Calculated properties

TlAl2CAs (space group No. 99) (+1% equibiaxial strain in (001)) was studied in DFT-PBEsol, where its a equals 3.883 angstrom, its unit cell dimension c equals 6.752 angstrom, its D_calc equals 5.633 g/cm^3, its nearest-neighbor distance averaged over all atoms equals 2.271 angstrom, its shortest As–X distance (X in the first shell) equals 2.510 angstrom and its first-shell As bond distance (max.) equals 2.510 angstrom. pyrophanite (MnTiO3) (space group R-3) was studied in DFT-PBEsol, where its average electron effective mass equals 2.25 m₀.